Computed values

TASK gives an O vacancy with 2 of its neighboring O swapped for 2 N, near the a-HfO<sub>2</sub>/a-In<sub>2</sub>O<sub>3</sub> interface (distance from interface 1 into the amorphous In<sub>2</sub>O<sub>3</sub>: 2.4 Å) (remark: one site in one model; the glass itself may hold the carrier; a nearby site is lower; a lower state of another sort isn't counted; includes a wider rearrangement of the stack; the same calculation in HSE06 missed its lab check) a +2/0 CTL referenced to the VBM of amorphous In<sub>2</sub>O<sub>3</sub> of 0.69 eV.